DFT results

amorphous InGaZnO4 (a-InGaZnO4), Zn atom (bonded to 4 O at 1.91 to 2.11 Å), undefected host, quenched structure no. 2
functional: LAK on r2SCAN geometries
remark: such values missed their lab check; a learned potential made the glass
C_Q(⁶⁷Zn): -23.7 MHz

amorphous In-Ga-Zn oxide (In:Ga:Zn = 1:1:2), Zn atom (bonded to 4 O; 3.95 Å from the defect) at an O vacancy (charge 0; the missing O was bonded to 1 In and 2 Ga; nearest metals Ga at 1.5 Å, Ga at 1.6 Å, In at 2.3 Å, Zn at 3.1 Å and Ga at 3.4 Å)
functional: r²SCAN
remark: such values missed their lab check; a learned potential made the glass
C_Q(⁶⁷Zn): -25.7 MHz
asymmetry parameter η of the electric field gradient tensor: 0.33